DFT results

r2SCAN meta-GGA run on intermetallic Zr2CoCuSn2 (P-4m2) finished: calculated band gap = 0.25 eV
r2SCAN meta-GGA run on CuBe3AlO5 (copper beryllium aluminum oxide) (P63mc) finished: net spin moment = 0.00 μB per atom
Boltzmann equation in PET-MAD, on a structure that the potential relaxed and DFT didn't run on K2LiAsO4 (Pbca), temperature: 300 finished: mean lattice thermal conductivity κL at 300 K (BTE, machine learning potential) = 0.77 W/(m·K), MLIP-BTE lattice thermal conductivity κL in the best-conducting direction at 300 K = 0.97 W/(m·K), lattice contribution to the thermal conductivity at 300 K, minimized over direction (Boltzmann equation, ML interatomic potential) = 0.62 W/(m·K), κph anisotropy ratio (max/min, 300 K, MLFF + BTE) = 1.56, average isotopically pure lattice thermal conductivity at 300 K (BTE, machine-learning potential) = 0.78 W/(m·K), mean ratio of phonon linewidth to phonon frequency at 300 K from the Boltzmann equation with MLIP force constants = 6.20 %
Boltzmann equation in PET-MAD, on a structure that the potential relaxed and DFT didn't run on Zn2AuInTe4 (zinc gold indium telluride) (I-4), temperature: 300 finished: mean ratio of phonon linewidth to phonon frequency at 300 K from the Boltzmann equation with MLIP force constants = 17.40 %
r2SCAN meta-GGA run on Al3O3(PO4) (R3m) finished: calculated band gap = 6.28 eV
r2SCAN meta-GGA run on Y3Si6N11 (P4bm) finished: shear modulus μ = 102 GPa, modulus of elasticity = 251 GPa
r2SCAN+U run on AlCrV2O8 (aluminum chromium vanadium oxide) (C2/m) (remark: without LO-TO splitting) finished: highest optical phonon frequency at Γ = 967 cm⁻¹
Boltzmann transport with scattering in proportion to the density of states (r2SCAN's bands fitted to HSE06's, with spin-orbit coupling) run on Ru16Ge7Si9 (R3), temperature: 600, bands: hse06, doping: 19 finished: S (ne = 10¹⁹ cm⁻³, T = 600 K, τ⁻¹ ∝ DOS) = -113 μV/K, Seebeck coefficient α at nh = 10¹⁹ cm⁻³ and T = 600 K with relaxation time τ ∝ 1/DOS = 423 μV/K
r2SCAN+rVV10 run on InMo3Re3Se8 (indium molybdenum rhenium selenide) (R3) finished: bulk elastic modulus = 61 GPa
r2SCAN meta-GGA run on RhSnSbO6 (Cmmm) finished: mass per unit volume = 7.06 g/cm^3, E_hull (compound itself excluded from the hull) = 11 meV/atom, crystal binding energy relative to isolated atoms = 4.63 eV atom⁻¹
r2SCAN meta-GGA run on Ca3InO2 (calcium indium oxide) (P63/mmc) finished: net spin moment = 0.00 μB per atom
r2SCAN+rVV10 run on Cu2CdP8 (copper cadmium phosphide) (P21/c) finished: shear modulus μ = 42 GPa, modulus of elasticity = 107 GPa
full matrix elements in PBEsol, on HSE06's bands run on chalcopyrite CuBS2, carriers: electrons finished: electron mobility μe (full matrix elements) = 810 cm²/Vs
r2SCAN+rVV10 run on CsPbSb (cesium lead antimonide) (P63mc) finished: net spin moment = 0.00 μB per atom
r2SCAN+U run on Zn3MnO4 (zinc manganese oxide) (Pmn21) (remark: the magnetic order is undecided) finished: net spin moment = 0.62 μB per atom
Boltzmann equation in PET-MAD, on a structure that the potential relaxed and DFT didn't run on LiCaN (lithium calcium nitride) (Pca21), temperature: 300 finished: off-diagonal fraction κOD/κL at 300 K (phonon Boltzmann transport, MLFF) = 27.51 %, MLIP-BTE ratio of four-phonon to total scattering for heat-conducting modes at T = 300 K = 8.0 %, phonon mean free path at which the normalized cumulative κL reaches 0.5 (BTE with an MLFF, T = 300 K) = 15.4 nm, lattice thermal conductivity κa at 300 K (Boltzmann transport, ML potential) = 2.70 W/(m·K), κ_lat along the b axis at 300 K from the phonon Boltzmann equation with a machine-learned potential = 3.08 W/(m·K), c-axis lattice thermal conductivity at 300 K from the Boltzmann transport equation with a machine-learned potential = 2.17 W/(m·K)
DFT (PBEsol) run on intermetallic Sc2RhIr (P4/mmm) finished: atomic volume = 16.2 A^3/atom
r2SCAN meta-GGA run on Mg3Zr9C2N10 (Cmmm) finished: net spin moment = 0.00 μB per atom
r2SCAN+rVV10 run on Cu6Mn13Ga5Te24 (C222) finished: atomic volume = 28.8 A^3/atom
r2SCAN meta-GGA run on Ti5N6 (titanium nitride) (C2/m) finished: width of the spectral range with hyperbolic behavior = 0.00 eV, CIELAB chroma = 4, CIELAB lightness = 61, CIE a* = -2, color coordinate b* = -3, minimum plasma energy over polarizations = 3.89 eV
HSE06 hybrid DFT run on NaPtRhO4 (sodium platinum rhodium oxide) (Imma) finished: highest zone-centre vibrational wavenumber from HSE06, excluding the LO shift = 637 cm⁻¹, HSE06 IIR of the most intense line = 1186 km/mol per formula unit, volume-normalized sum of all IR mode intensities calculated with HSE06 = 40.67 km/mol per Å³, HSE06 intensity of the strongest IR band as a share of the total IR intensity = 34 %, ν (strongest IR line, HSE06) = 554 cm⁻¹
DFT (PBEsol) run on ScTi2N3 (Immm) finished: mass per unit volume = 5.15 g/cm^3, E_hull (compound itself excluded from the hull) = 16 meV/atom, N(EF) = 0.33 per eV per atom
r2SCAN meta-GGA run on intermetallic VW7 (Im-3m) finished: calculated band gap = 0.00 eV
r2SCAN meta-GGA run on CsCdIBr2 (P4/mmm) finished: mass per unit volume = 4.79 g/cm^3, E_hull (compound itself excluded from the hull) = 41 meV/atom, crystal binding energy relative to isolated atoms = 2.49 eV atom⁻¹